Calculated properties

At the DFT-LDA level, O6SeSrZr [P312, trigonal] shows an electron effective mass m* of 0.56 m_0.
At the AK13 level, Ga2GeMgN4 [Pmm2, orthorhombic] shows an electron effective mass m* of 0.25 m_0.
At the DFT-LDA level, AsITe [P21/m, monoclinic] (biaxially strained by -1.2% in the (100) plane) shows an electron effective mass m* of 0.23 m_0.
According to v2-sregTM, Hf2In2O7 [C2/m, monoclinic] has an electron effective mass m* of 0.45 m_0.
According to HSE06+D3, Cl2OS [P21/c, monoclinic] (at p = 4 GPa) (remark: doubtful) has an electron effective mass m* of 1.54 m_0.
At the r²SCAN+D3(BJ)-ATM level, C2N2S2Se [Pnma, orthorhombic] (biaxially strained by +1.2% in the (001) plane) shows an electron effective mass m* of 0.80 m_0.
According to r²SCAN, Pb3ZrTi2O9 [Pm] (+0.8% uniaxial strain along [001]) (remark: doubtful) has an electron effective mass m* of 1.15 m_0.
At the HISS+SOC level, HfS4Sn [P-3m1, trigonal] (at the lattice parameters of HfTiS4) shows an electron effective mass m* of 0.56 m_0.
According to r²SCAN, Ag2B2S3Se [P1, triclinic] (ordering with P1 symmetry, 42% of pairs unlike) has an electron effective mass m* of 0.38 m_0.
At the WC level, HfPdS6Zr [P1, triclinic] (remark: doubtful) shows an electron effective mass m* of 0.52 m_0.
According to r²SCAN, AlB4N5 [I-4, tetragonal] (-1.5% axial strain in the [001] direction) (remark: doubtful) has an electron effective mass m* of 0.45 m_0.
At the WC level, C2InKO6 [R-3, rhombohedral] (remark: doubtful) shows an electron effective mass m* of 0.95 m_0.